Computed values

Q: What does r2SCAN+D3(BJ) give for VSn2S3Se3 (R3) (+2.4% biaxial strain in the (0001) plane, other dimensions held)?
A: The lowest Γ-point phonon frequency excluding acoustic modes (imaginary reported as negative) is 59.26 cm-1.

Task: estimate the r2SCAN meta-GGA result for Zr2SiGeTeSe (Pmm2, orthorhombic).
Answer: V/N 21.3 Å^3/atom

Q: What does r2SCAN meta-GGA give for ordered Ta0.5Nb0.5B2 (Pmmm, orthorhombic) ((1,1) superlattice)?
A: The density of states within about 0.4 eV of the Fermi energy is 0.319 states/eV per atom, the isotropically averaged Drude plasma energy is 8.637 eV and the bulk resistivity × MFP, directional mean is 6.162 10⁻¹⁶ Ω m².

Task: estimate the vdW-DF-C09 result for BaPdGa (P4/nmm).
Answer: density of states within about 0.2 eV of the Fermi energy 0.665 states/eV per atom